DFT results

Calculations on Li₂SbNbO₆ in R-3 (uniaxial [11-20] strain of +1%) with PBE (remark: doubtful: it includes the strain energy of another functional's geometry) yield an E_strain of -1.619 meV atom⁻¹.
Calculations on MgGeO₃ in R32 (-1.6% (11-20) biaxial strain) with r2SCAN yield an E_strain of 6.666 meV atom⁻¹ and an average in-plane normal stress (+ tensile, − compressive) of -6.677 GPa.
Calculations on a sheet of CoVS2Br2 (+2.25% biaxial strain in its plane) with PET-OMat-S (machine-learned potential) yield an E_strain of 6.489 meV atom⁻¹ and a mean normal membrane stress (tension positive) of 1.694 N/m.
Calculations on IrNi₇Ge₂Si₆ in Pm (+3% (001) biaxial strain) with MACE-MPA-0 (machine-learned potential) yield an E_strain of 14.79 meV atom⁻¹ and an average in-plane normal stress (+ tensile, − compressive) of 5.900 GPa.